Simulation summary

Ba<sub>2</sub>InO<sub>3</sub>Br (P4/nmm, #129), biaxial ε<sub>∥</sub> = +1%, (001) plane by PET-OMat-S (machine-learned potential) => average volume per atom 21.3 Å3/atom